DFT results

Task: estimate the LAK on r2SCAN geometries result for an O atom (bonded to 1 In and 2 Ga; 3.06 Å from the defect) at an O vacancy (charge 0; the missing O was bonded to 1 In and 2 Ga; nearest metals Ga at 1.5 Å, Ga at 1.7 Å, In at 2.2 Å, Ga at 3.5 Å and Ga at 3.6 Å) in amorphous oxide of In and Ga in the atomic ratio 1:5 (remark: such values missed their lab check; a learned potential made the glass).
Answer: oxygen-17 quadrupolar coupling C_Q 4.98 MHz

Task: estimate the r²SCAN result for an O atom (bonded to 3 Ga; 3.81 Å from the defect) at an O vacancy (charge +2; the missing O was bonded to 2 Ga and 1 Zn; nearest metals Zn at 2.2 Å, Ga at 2.9 Å, Ga at 3.4 Å, Ga at 3.4 Å and Zn at 3.4 Å) in amorphous Ga-Zn oxide (Ga:Zn = 2:1) (remark: such values missed their lab check; a learned potential made the glass; includes a lasting rearrangement of the glass).
Answer: oxygen-17 quadrupolar coupling C_Q 4.91 MHz and asymmetry parameter of the nuclear quadrupole interaction 0.61

Task: estimate the LAK on r2SCAN geometries result for an O atom (bonded to 2 Ga and 1 Zn; 2.95 Å from the defect) at interstitial H (charge -1; as H on metal; nearest metals Ga at 1.6 Å, Ga at 2.3 Å, Ga at 2.5 Å, Ga at 2.7 Å and Ga at 3.0 Å) in amorphous oxide with a metal composition of In:Ga:Zn = 2:3:1 (remark: such values missed their lab check; a learned potential made the glass; usually not the lowest form at this charge).
Answer: oxygen-17 quadrupolar coupling C_Q 3.17 MHz

Task: estimate the r²SCAN result for an O atom (of a hydroxyl; neighbours Ga at 1.91 Å (which has 4 O), Ga at 2.05 Å (6 O), Ga at 2.30 Å (6 O); H at 0.976 Å; 0.98 Å from the defect) at interstitial H (charge +1; as a hydroxyl; nearest metals Ga at 2.3 Å, Ga at 2.4 Å, Ga at 2.7 Å, Ga at 2.7 Å and Ga at 3.0 Å) in amorphous Ga2O3 (remark: such values missed their lab check; a learned potential made the glass; the sign means little, as η is near 1).
Answer: oxygen-17 quadrupolar coupling C_Q -5.70 MHz and asymmetry parameter of the nuclear quadrupole interaction 0.96

Q: What does LAK on r2SCAN geometries give for an O atom (bonded to 2 In, 1 Ga and 1 Zn; 2.82 Å from the defect) at an O vacancy holding one H (charge -1; as H on metal; the missing O was bonded to 1 In, 1 Ga and 1 Zn; nearest metals Zn at 1.7 Å, In at 1.9 Å, Ga at 2.3 Å, Ga at 2.6 Å and Ga at 3.1 Å) in non-crystalline InGaZnO4 (remark: such values missed their lab check; a learned potential made the glass; it may ionize in a larger cell; metals trap two of the electrons, and in HSE06 such forms are almost never as stable as charge +1)?
A: The oxygen-17 quadrupolar coupling C_Q is 3.39 MHz.

Q: What does HSE06 on r2SCAN geometries give for an O atom (bonded to 1 In and 2 Ga; 3.89 Å from the defect) at an O vacancy holding one H (charge -1; as H on metal; the missing O was bonded to 3 Ga; nearest metals Ga at 1.9 Å, Ga at 2.1 Å, Ga at 2.4 Å, Ga at 2.7 Å and Ga at 3.4 Å) in amorphous oxide of In and Ga in the atomic ratio 1:2 (remark: such values missed their lab check; a learned potential made the glass; it may ionize in a larger cell; metals trap two of the electrons, and in HSE06 such forms are almost never as stable as charge +1)?
A: The oxygen-17 quadrupolar coupling C_Q is 5.34 MHz.

Task: estimate the r²SCAN result for an O atom (bonded to 3 Ga; 3.19 Å from the defect) at two interstitial H from a split H2 (charge 0; as one H on metal and a hydroxyl; the metals nearest to either H are Ga at 1.6 Å, Ga at 2.4 Å, Ga at 2.5 Å, Zn at 2.8 Å and Ga at 3.0 Å) in amorphous Ga-Zn oxide (Ga:Zn = 5:1) (remark: such values missed their lab check; a learned potential made the glass).
Answer: oxygen-17 quadrupolar coupling C_Q 5.85 MHz and asymmetry parameter of the nuclear quadrupole interaction 0.26

Q: What does HSE06 on r2SCAN geometries give for an O atom (bonded to 2 In and 1 Ga; 2.71 Å from the defect) at an O vacancy with one H 3.4 Å away (charge -1; as H on metal; the missing O was bonded to 3 In and 1 Ga; the metals nearest to the vacant site are In at 1.5 Å, In at 2.0 Å, Ga at 2.2 Å, In at 3.3 Å and Ga at 3.6 Å) in amorphous oxide of In and Ga in the atomic ratio 1:1 (remark: such values missed their lab check; a learned potential made the glass; metals trap two of the electrons, and in HSE06 such forms are almost never as stable as charge +1)?
A: The oxygen-17 quadrupolar coupling C_Q is 4.14 MHz.

Q: What does r²SCAN give for an O atom (bonded to 1 Ga and 3 Zn; 3.97 Å from the defect) at an O vacancy with one H 2.3 Å away (charge -1; as H on metal; the missing O was bonded to 1 Ga and 3 Zn; the metals nearest to the vacant site are Zn at 1.3 Å, Ga at 1.5 Å, Zn at 2.0 Å, Zn at 2.4 Å and Zn at 3.5 Å) in amorphous oxide of Ga and Zn in the atomic ratio 1:5 (remark: such values missed their lab check; a learned potential made the glass; metals trap two of the electrons, and in HSE06 such forms are almost never as stable as charge +1)?
A: The oxygen-17 quadrupolar coupling C_Q is 4.79 MHz and the asymmetry parameter of the nuclear quadrupole interaction is 0.32.

Q: What does HSE06 on r2SCAN geometries give for an O atom (bonded to 3 Ga; 2.68 Å from the defect) at interstitial H (charge +1; as a hydroxyl; nearest metals Ga at 2.4 Å, Zn at 2.4 Å, Ga at 2.7 Å, Ga at 2.7 Å and Zn at 2.9 Å) in amorphous oxide of Ga and Zn in the atomic ratio 1:1 (remark: such values missed their lab check; a learned potential made the glass; includes a lasting rearrangement of the glass)?
A: The oxygen-17 quadrupolar coupling C_Q is 4.23 MHz.

Task: estimate the r2SCAN with semicore states result for an O atom (bonded to 3 In and 1 Zn at 2.02 to 2.24 Å) in amorphous In-Ga-Zn oxide (In:Ga:Zn = 2:1:3) (defect-free, quenched sample 4) (remark: such values missed their lab check; a learned potential made the glass).
Answer: oxygen-17 quadrupolar coupling C_Q 2.15 MHz

Q: What does r²SCAN give for an O atom (bonded to 3 In; 3.18 Å from the defect) at an O vacancy (charge +2; the missing O was bonded to 3 In and 1 Ga; nearest metals In at 2.3 Å, In at 2.4 Å, Ga at 2.4 Å, In at 2.5 Å and Ga at 3.7 Å) in amorphous oxide with a metal composition of In:Ga:Zn = 3:2:1 (remark: such values missed their lab check; a learned potential made the glass)?
A: The oxygen-17 quadrupolar coupling C_Q is 4.83 MHz and the asymmetry parameter of the nuclear quadrupole interaction is 0.54.